Calculated properties

Compound, Space group, Case, Method, Remark, Result
bare NiAl(110), -, "ordered monolayer of the carboxylic acid C19H38O2 (R-COOH → RCOO* + ½ H2, R = octadecyl)", BEEF-vdW on rev-vdW-DF2 geometries, "not checked against measurements; a small difference, which magnifies errors", "ΔE per added molecule (3.46 → 4.33 molecules/nm², ΔE < 0 favorable) -2.4 eV"
zircon (O₄SiZr), -, "La_{Zr} defect, net magnetization 2 μB (q = +1), 1 μB (q = 0)", DD-r²SCAN, -, ΔQ in the one-dimensional configuration coordinate diagram (+1/0) 2.28 amu^½ Å; ΔR_max between charge states +1 and 0 0.16 angstrom
monoclinic ZrO2, P21/c, "Sc on Zr's site, charge +1, spin 1, about C1 symmetry, nucleus: Zr with 7 O at 2.06 to 2.25 Å, 2.19 Å from the atom with the most spin", DD-PBE0 on HSE06 geometries, "a lower, rearranged state exists; the isotropic part is numerically unsure by about 3 MHz; the isotropic part lacks core polarization", ⁹¹Zr Fermi contact term A_iso 5.16 MHz
ordered Hf₀.₅Zr₀.₅O₂, Pc, "W_{Hf}-Hᵢ complex, polar orthorhombic phase, Hf and Zr in alternate (001) planes, charge +1, spin 1, about C1 symmetry, nucleus: Hf with 7 O at 2.04 to 2.24 Å, 3.42 Å from the atom with the most spin", HSE06, -, Voronoi atomic spin population ρ 0.004 electrons; d-projected spin magnetization within the atom's PAW sphere 0.003 electrons
bilayer of boron phosphide on MoSSe (S-Mo-Se from the bottom) in AbA Bc stacking, -, "site letters run upward, cations lowercase and anions uppercase, layers constrained to equal in-plane lattice constants", rev-vdW-DF2 with spin-orbit coupling, not checked against measurements, calculated E_g 0.84 eV
solid Os(C11H18)(cod) (C11H18 has SMILES C=C(CC(C)=C([CH2-])C)[C-](C)C), -, "molecular crystal, space group P21/c, 4 formula units per primitive cell, hypothetical packing copied from the Ru analogue", r²SCAN+rVV10//rev-vdW-DF2, the same calculation in rev-vdW-DF2 missed its lab check on differences between like compounds, "static energy of sublimation ΔE_sub, phonons and molecular vibrations excluded 132.8 kJ/mol; latent heat of sublimation at 298 K, estimated by subtracting 2RT from the static energy 127.8 kJ/mol"
H loss from adsorbed SiH₂Cl₂ to give SiHCl₂* and H* on the Co/Si termination of CoSi(100) after preadsorption of 3.4 CO/nm², -, A = 1.17 nm², optB88-vdW//rev-vdW-DF2, the same calculation in rev-vdW-DF2 missed its lab check on clean surfaces' barriers; the clean surface's value is doubtful, "coverage-induced shift of the transition-state energy from its clean-surface value, both relative to the gas phase -0.11 eV"
In₂O₃ in the amorphous phase, -, "O atom (bonded to 3 In; 3.28 Å from the defect) at an O vacancy holding two H (charge +2; as one H on metal and a hydroxyl; the missing O was bonded to 3 In; nearest metals In at 2.2 Å, In at 2.3 Å, In at 2.4 Å, In at 3.2 Å and In at 3.2 Å)", HSE06 on r²SCAN geometries, such values missed their lab check; a learned potential made the glass, ¹⁷O quadrupolar coupling constant C_Q 3.09 MHz
B interstitial near the amorphous SiO₂/amorphous InGaZnO₄ interface, -, "0.6 Å into the amorphous SiO2 from interface 2, bonded to 3 O at charge +3, bonded to 3 O at charge +1, Fermi level at the VBM of amorphous InGaZnO4, against α-rhombohedral B", r2SCAN, one site in one model; not converged with the cell's size; not checked against measurements, formation energy of the +2 charge state -2.97 eV; formation energy of the +1 charge state -2.02 eV
hydroxyl-terminated hexagonal La₂O₃(0001) with a surface OH density of 10.0 nm⁻², -, "band of the O-H stretch of weakly hydrogen-bonded OH bonded to three La (the lower in wavenumber of 2 such; one mode per cell) at the reacting site before the step O-H* + O-HfCl3* → (O)2HfCl2* + HCl (earlier: HfCl4 binds at O-H and loses Cl as HCl), simulation cell of 1.2 nm²", PBEsol, not checked against measurements; one of several forms of this termination, "integrated IR absorption intensity per cell, polarised along the surface normal 39 km/mol"
Zn_i in amorphous Si₂N₂O, -, "charge state +1, E_F at midgap, averaged over the lowest-energy site of each cell", HSE06 on r²SCAN geometries, not checked against measurements; a learned potential made the glass; the guest binds to a flaw of the glass in some cells, solution energy with a gas-phase Zn atom as reference 0.74 eV
zinc-blende Si₀.₅Ge₀.₅, -, "B_{Ge}-V_{Ge} complex, atomically ordered alloy, net magnetization 0 μB/cell (q = -1), 1 μB/cell (q = -2), metastable structure at q = -1", HSE06, "the same atoms are lower as another defect; the spin is unsure; the pair isn't bound at some charges; other motions may carry the capture; such barriers missed their lab check, and real ones can be far lower", "activation barrier for capture of an electron at charge -1, Marcus model 0.10 eV; Marcus barrier for hole capture in charge state -2 0.32 eV"
gas-phase reaction Pt(C5Me5)Me3 → PtMe3 + C5Me5, -, -, a collision-limit estimate on PBE0-D3(BJ), not checked against measurements, upper-limit estimate of log10(k_∞ / s⁻¹) at T = 200 °C -12.0; upper-limit estimate of log10(k_∞ / s⁻¹) at T = 300 °C -6.3; upper-limit estimate of log10(k_∞ / s⁻¹) at T = 400 °C -2.3
monoclinic P21/c ZrO₂ with 6.25% cation-site Nd doping and 1.56% of O sites vacant for charge compensation, -, "epitaxially strained to the (111) plane of the polar phase at +2% biaxial strain, in its own lowest-energy orientation, single Zr₃₀Nd₂O₆₃ SQS", r2SCAN, not checked against measurements, smallest pseudocubic lattice constant 5.023 angstrom; intermediate pseudocubic lattice parameter 5.182 angstrom; longest pseudocubic lattice parameter 5.369 angstrom
"Nb(110) slab, initially bare, with H surface coverage of 9.8 atoms per square nanometre", -, cell area 0.92 nm², r²SCAN+rVV10, from a provisional projection, "⟨ICOHP⟩ of H–Nb bonds, added H bound to 3 Nb -1.67 eV; avg. H-Nb bond order from ICOBI, added H on 3 Nb 0.25"
Si₂Ti, Cmcm, "V_Si–He complex, lowest of the inequivalent Si sites, He coordinated by 6 Ti and 6 Si, vacancy formation included, He from He gas, removed Si referenced to the pure element", r2SCAN, not checked against measurements, energy of solution ΔE_sol (ZPE not included) 2.42 eV; ZPE-corrected solution energy 2.50 eV